Calculated properties

- wurtzite GaN (P6₃mc, No. 186), indium–beryllium complex (In_Ga–Be_Ga): DFT-HSE06 total magnetization for charge state q = 0 1 Bohr magnetons, total magnetization for charge state q = -1 0 Bohr magnetons
- m-HfO₂, titanium–silicon complex (Ti_Hf–Si_Hf): DFT-HSE06 (remark: another spin is within 0.1 eV) total magnetization for charge state q = -2 0 Bohr magnetons